First-principles data

LaAuGa6 (P4/mmm)
functional: HSE06
computed band gap: 0.00 eV

magnesium acetylide (MgC₂) (P4₂/mnm, #136), Bi dopant on a Mg site (Bi_Mg), substituted fraction x = 1/16
functional: BLYP
remark: doubtful: it includes the strain energy of another functional's geometry
substitution energy: 5.39 eV

CsGeSbBr₆ (P312, #149)
functional: HSE06
computed band gap: 3.45 eV

BaCu2Si (P63/mmc), (10-10) surface, 7.2 Å film
functional: HSE06
remark: doubtful
density of states within about 0.2 eV of the Fermi level: 0.231 states/eV per atom

Hf2TiTe6 (P-3m1)
functional: r2SCAN+D3(BJ)
lattice constant a: 3.911 Å
lattice constant c: 20.01 Å

Cd₂ZnS₃ (Cm, #8)
functional: DD-PBE0
computed widest gap near the Fermi level: 2.648 eV
computed gap between filled and empty levels: 2.648 eV

Tl₂MnSiSe₄ (I4̄2m, #121), (100) surface, thickness t = 11.9 Å
functional: PBEsol+DMFT
remark: not the ground state
largest lasting moment of a d shell in the paramagnet: 4.812 μB
largest instantaneous moment of a d shell: 4.832 μB

La₂YLuO₆ (P2₁/c, #14), neutral Y monovacancy (V_Y), 40-atom supercell
functional: HSE06
computed widest gap near the Fermi level: 4.819 eV
computed gap between filled and empty levels: 0.687 eV
net spin moment of the cell: 3 μB
largest spin moment on one atom: 0.445 μB

Hf₂TiRh₂NiAl₃ (Amm2, #38), neutral Rh monovacancy (V_Rh), 27-atom supercell
functional: r2SCAN
mean outward shift of the defect site's first shell of neighbours: -0.009 Å
largest shift of a host atom: 0.142 Å

ScCo4Zn (F-43m), Mg substituting for Zn, 1 in 4
functional: r2SCAN
density of states within about 0.4 eV of the Fermi level: 0.853 states/eV per atom
spin polarisation near the Fermi level: -53.62 %
net spin moment of the cell: 23.34 μB
largest spin moment on one atom: 1.758 μB

Ca₃Pd₇Ag₂ (C2/m, #12), neutral Ag monovacancy (V_Ag), 36-atom supercell
functional: r2SCAN
mean outward shift of the defect site's first shell of neighbours: -0.098 Å
largest shift of a host atom: 0.459 Å

gallium(III) arsenide (GaAs) (P4₂/mnm, #136), (100) surface, thickness t = 10.4 Å
functional: HSE06
ionization potential: 5.46 eV
lab value: GaAs (F-43m): ionisation energy = 5.4 eV (single crystal, (100) face, 298 K, photoemission yield spectroscopy)

Ga₆Al₂P₄SbAs₃ (Cm, #8)
functional: r2SCAN
electron effective mass: 0.12 m_e

ordered PdIn₀.₅Al₀.₅ (P4/mmm, #123)
functional: HISS
computed band gap: 0.00 eV

CrSnO₂ (R3̄m, #166), F dopant on an O site (F_O), substituted fraction x = 1/14
functional: PBEsol+DMFT
largest lasting moment of a d shell in the paramagnet: 2.940 μB
largest instantaneous moment of a d shell: 3.072 μB

CuS2C2O6F6 (P-1), sheet, 2 layers
functional: r2SCAN+D4
ionization potential: 6.88 eV

Y₃GaCu₄O₈ (C2/m, #12)
functional: PBEsol
volume: 14.0 Å³/atom

LaZnRhGe₂ (I4̄m2, #119), neutral Ge monovacancy (V_Ge), 25-site supercell, all Δμ = 0 relative to the elemental phases
functional: HSE06
remark: doubtful: it includes the strain energy of another functional's geometry
formation energy: 1.71 eV

ScCoFeGe₂ (I4̄m2, #119)
functional: PBEsol
formation energy: -0.52 eV/atom

dimanganese boride (Mn₂B) (I4/mcm, #140)
functional: LDA
density of states within about 0.4 eV of the Fermi level: 0.963 states/eV per atom

Hf3Zr2S9Se (P3m1), Cl substituting for S (site 7 of 9), 1 in 27
functional: RS-DDH
computed gap between filled and empty levels: 0.000 eV

TmCo₂Ge₂ (I4/mmm, #139), (100) surface, thickness t = 3.9 Å
functional: PBEsol+DMFT
largest lasting moment of a d shell in the paramagnet: 0.332 μB
largest instantaneous moment of a d shell: 1.436 μB
mass enhancement of the quasiparticles: 1.465

TlFeF₆ (R3̄, #148), neutral F self-interstitial (Fᵢ), 32-atom supercell
functional: vdW-DF-cx
computed gap between filled and empty levels: 0.365 eV

AgInSeTe (Cc, #9)
functional: PBEsol
remark: without LO-TO splitting
highest zone-center phonon: 196 cm-1